Calculated properties

r2SCAN+rVV10 predicts that a C dangling bond (backed by three Si, a C adatom over a second-layer C) near the interface of SiO2 on the polar faces of 4H-SiC (model 2) (0.5 Å into the amorphous SiO2 from interface 1, the Si face, (0001), of 4H-SiC against SiO2, total charge 0, reaction: C• + H2 → C-H + H) (remark: one path at one site in one model; the released atom ends up bonded, not free; the same calculation in HSE06 missed its lab check) has a ΔE‡ (forward) of 0.24 eV, a backward barrier of 2.88 eV and an energy of reaction (final minus initial state) of -2.63 eV.
PBEsol on HSE06 geometries gives Sc on Hf's site next to Ta on Hf's site in HfZrO4 (Pc) (polar orthorhombic phase, Hf and Zr in alternate (001) planes, charge +1, spin 1/2, about C1 symmetry, nucleus: Zr with 7 O at 2.02 to 2.27 Å, 2.27 Å from the atom with the most spin) a ⁹¹Zr quadrupole coupling constant CQ of -29.7 MHz and a ∫(ρ↑ − ρ↓) dV over the atom's Voronoi cell of -0.007 electrons.
r2SCAN molecular dynamics gives the recoil ejection of H from the surface of H-terminated Si0.5Ge0.5(100)-(2×1) (one H per dimer atom) after addition of 4.9 HCl per nm² (kick along the outward normal to the H atom, which has 1 H-Ge bond to the surface and lies 1.98 Å below the highest atom, 1.22 nm² cell at 0 K, one trajectory after a recoil of 3.443 eV) an instantaneous Ek of H in the surface-normal direction at 41.34 fs of 0.17 eV.
PBE0-D3(BJ)/SMD//B3LYP-D4 gives the aqueous cleavage of the Zn-Se bond of Zn(OH)(H2O)2-SeH (a cluster model of ZnSe) by HF (3 further explicit waters, etchant at 1 mol/L, a path on which the metal first binds the new group) (remark: this method missed its lab check; the metal has fewer neighbors than in many solids, so may react far more easily than its film; the metal may hold too few waters; ωB97M-V's barriers on metals are below measured ones) a Δ‡G at 25 °C (greatest increase from the reactants or any preceding local minimum) of 59.1 kJ mol⁻¹ and a log10 of the pseudo-first-order Eyring rate constant per bond in s⁻¹ at 25 °C and 1 mol/L etchant of 2.4.
r2SCAN+rVV10 predicts that cation-codoped polar orthorhombic HfO2 containing Sr (3.12% of cation sites) and Mo (3.12% of cation sites) (stress-free, one quasi-random Hf30SrMoO64 cell, uniform polarization reversal through the tetragonal structure) (remark: this method missed its lab check; real films switch at far lower fields) has an intrinsic Ec from the steepest slope of the path (forward) of 14.0 MV/cm and an intrinsic coercive field from the maximum slope of the switching path, backward of 12.8 MV/cm.
hybrid DFT (HSE06) gives an O atom (bonded to 4 Ga at 1.87 to 2.09 Å; 3.3 Å into the β-Ga2O3 from the interface) in a stack of a-SiO2/β-Ga2O3(001) (remark: one small model of the interface) an O IAO charge (ground state) of -0.75 e.
r2SCAN on r2SCAN+rVV10 geometries predicts that a surface Mo atom (bonded to 10 Mo, and to I of the adsorbate; level with the adsorbate-free surface's top heavy atom; one of 9 alike) beside reacted SiI4 (split into Si (on Mo) and 4 × I (on Mo)) on pristine Mo(110) (coverage 0.89 per nm²) (remark: other products may be lower) has a Q_Bader of Mo (ground state) of 0.10 e, a QTAIM charge of Mo in the presence of the core hole, including the hole's charge of -0.34 e and a range of initial-state Mo 3d5/2 core-level shifts among like atoms (max − min) of 0.07 eV.
r2SCAN on HSE06 geometries predicts that Y_La-Si_La in hexagonal La2O3 (#164) (charge 0, spin 1/2, about Cs symmetry, nucleus: La with 7 O at 2.37 to 2.75 Å, 7.0 Å from the atom with the most spin) (remark: this charge is never the stable one) has a ∫(ρ↑ − ρ↓) dV over the atom's Voronoi cell of 0.004 electrons.
RPBE on rescaled r2SCAN geometries predicts that a freestanding 1.3 nm thick membrane with (0001) surface orientation, made of TaN (#187) (9 atomic layers, both faces Ta-terminated, with 6.7 O atoms/nm² adsorbed in an ordered layer on the top face) (remark: not checked against measurements) has a surface binding energy per adsorbed O atom with respect to ½ O2 (negative if favourable, not ZPE-corrected) of -5.05 eV.
transition-state theory on PBEsol gives a single Zr adatom on Rh(110) (remark: the same calculation in r2SCAN+rVV10 missed its lab check on barriers; the adatom is metastable, as it's lower once it enters or rearranges the surface) a per-path rate constant for hopping in the lowest-barrier direction at 25 °C of 2.3e+08 s⁻¹, a per-path rate constant for hopping in the lowest-barrier direction at 100 °C of 1.3e+09 s⁻¹, a per-path rate constant for hopping in the lowest-barrier direction at 250 °C of 9.8e+09 s⁻¹ and a per-path rate constant for hopping in the lowest-barrier direction at 400 °C of 3e+10 s⁻¹.
r2SCAN+rVV10//rev-vdW-DF2 predicts that the reaction Cu(P(CH3)3)Cp(g) + 1/2 O2(g) + NH3(g) → Cu(s) + CpH(g) + P(CH3)3(g) + 1/2 N2(g) + H2O(g) (remark: this method missed its lab check, putting depositions too far uphill) has an electronic energy change of the reaction, ΔE of -1.80 eV, a ΔG at 200 °C with each gas at 1 bar of -2.52 eV, a ΔG at 300 °C with each gas at 1 bar of -2.65 eV and a ΔG at 400 °C with each gas at 1 bar of -2.77 eV.
PBEsol on r2SCAN geometries predicts that interstitially incorporated Ru in amorphous TaN (relaxed from the largest voids, mean over sites) (remark: the same calculation in r2SCAN missed its lab check; a learned potential made the glass; some hops end in hardly any well; an estimate, as the glass settled further at some sites; single hops understate the barrier to diffusion) has an E_sol(TS) of the lowest-barrier hop, ref. bulk Ru of 2.24 eV.
RPBE gives a single W adatom on Pb-substituted Al(111) (Pb in 1/4 of the top layer) (remark: the same calculation in r2SCAN+rVV10 missed its lab check on metal adatoms; the adatom is metastable, as it's lower once it enters or rearranges the surface; the added element's arrangement is assumed) an Ead, free-atom reference (negative for exothermic adsorption) of -4.458 eV.
LAK with a full core hole on r2SCAN geometries gives an O atom (neighbours Ga at 1.79 Å (which has 4 O), Zn at 1.92 Å (3 O), Zn at 1.93 Å (4 O); 2.71 Å from the defect) at an O vacancy (charge 0; the missing O was bonded to 1 Ga and 2 Zn; nearest metals Ga at 1.6 Å, Zn at 1.6 Å, Zn at 1.7 Å, Zn at 3.2 Å and Ga at 3.3 Å) in amorphous gallium zinc oxide with an atomic Ga:Zn ratio of 1:5 (1 eV broadening, energy scale calibrated to ZnO's measured peak) (remark: such values missed their lab check; a learned potential made the glass) an oxygen K-edge photoabsorption onset (defined by σ reaching 0.25 Mb) of 531.89 eV, an intensity-weighted mean energy of the O K-edge absorption (528–548 eV) of 538.56 eV and an O K-edge XAS peak position (only peak) of 536.4 eV.
DFT (r2SCAN) gives W replacing Zn, plus added H, near the interface of an amorphous HfO2 layer on amorphous InGaZn4O7 (0.3 Å into the amorphous HfO2 from interface 1) (remark: one site in one model; one charge is only metastable; includes a wider rearrangement of the stack; the same calculation in HSE06 missed its lab check) a (+3/+2) charge transition level above the VBM of amorphous InGaZn4O7 of 2.66 eV.
r2SCAN ΔSCF gives an In atom (neighbours O at 2.10, 2.13, 2.15, 2.15 and 2.20 Å; nearest metal Zn at 3.24 Å; 2.14 Å from the defect) at an O vacancy (charge +2; the missing O was bonded to 2 In, 1 Ga and 1 Zn; nearest metals In at 2.1 Å, Zn at 2.3 Å, Ga at 2.5 Å, In at 2.7 Å and In at 3.4 Å) in amorphous In-Ga-Zn oxide (In:Ga:Zn = 4:2:3) (remark: not checked against measurements; a learned potential made the glass; without the cell's charged background, about 0.2 eV higher per unit of positive charge) an In 3d chemical shift in binding energy, referenced to the average of all In sites in the defect-free film of 0.46 eV.
DFT (PBEsol) gives the band of the Si-O stretch of O bonded to Ru and Si (mixed with the Si-O stretch of OH bonded to Si; one mode per cell) at the reacting site before the step O-H* + O-Ru(EtCp)* → (O)2Ru* + EtCpH (earlier: Ru(EtCp)(dmpd) binds at O-H and loses dmpd as Hdmpd; dmpd = 2,4-dimethylpentadienyl) on a-SiO2 with 4.1 surface OH sites per nm² (1.5 nm² cell) (remark: not checked against measurements; one small patch, and a learned potential made the glass; rough, from few k-points) an integrated IR absorption intensity per cell, summed over both in-plane polarisations of 390 km/mol.
hybrid DFT (HSE06) predicts that interstitial Cu in α-Al2O3 (R-3c) (net spin 2 μB at charge +3 and 1 μB at charge +2) has a mass-weighted structural difference ΔQ = (Σ mi ΔR_i²)^½ between charge states +3 and +2 of 1.31 amu^½ Å and a max. atomic displacement, +3/+2 of 0.15 Å.
hybrid DFT (HSE06) gives Ca on Zr's site next to interstitial H in monoclinic ZrO2 (P21/c) (in its lowest form at each charge) (remark: the pair may not be bound; it may have changed its form; not checked against measurements) a Fermi level above EV at which the stable charge state changes between -1 and -3, with -2% biaxial strain in the (001) plane of 4.548 eV.
r2SCAN+rVV10 gives a near-interface V_O–H complex for a-Al2O3 on SnO(001) (2.7 Å into the SnO from interface 1) (remark: one site in one model; not checked against measurements) an Eb(H) at constant q = 0 (vs. free H atom, Eb > 0 means bound) of 2.11 eV.
hybrid DFT (HSE06) predicts that H_i near the interfaces of the HfO2/SiO2/Si(001) stack (4.8 Å into the amorphous HfO2 from interface 2, the first interface of SiO2 with HfO2, bonded to 1 O at charge +1, bonded to 3 Hf at charge -1) (remark: one site in one model; the H stays a proton, with its electrons on the stack's own atoms) has a net magnetic moment (spin only) in charge state 0 of 1 μ_B, a nearest-neighbor distance of the H atom, to O, charge state 0 of 0.980 Å, an IAO charge of the H atom, charge state 0 of 0.38 e and a largest Hirshfeld atomic magnetic moment, on Hf, in charge state 0 of 0.41 μ_B.
DD-r2SCAN + one-dimensional multiphonon theory with HSE06 coupling gives Rh on Ga's site in CuAu-I ordered InGaAs2 (P-4m2) (net spin 1 μB at charge +1 and 2 μB at charge 0) (remark: the spin is unsure; from an extrapolated curve; such values missed their lab check badly, and real capture can be far faster) a direct NMP hole capture cross section, 300 K, charge state 0 of 9.7e-15 cm².
r2SCAN on HSE06 geometries predicts that C on N's site next to Ge on Al's site in wurtzite AlN (P63mc) (charge -1, spin 1/2, about Cs symmetry) (remark: this charge is never the stable one) has a combined contribution of all aluminum atoms to the net spin magnetisation of 0.17 electrons, a combined contribution of all carbon atoms to the net spin magnetisation of 0.00 electrons, a combined contribution of all germanium atoms to the net spin magnetisation of 0.28 electrons and a combined contribution of all nitrogen atoms to the net spin magnetisation of 0.54 electrons.
DD-RSH-CAM predicts that the K_i defect in wurtzite BeO (remark: a lower state may be missing; the carriers may be the host's own; the guest may have taken a host atom's site; this method missed its lab check on levels) has an emission FWHM at room temperature for hole capture in charge state 0 of 1.17 eV.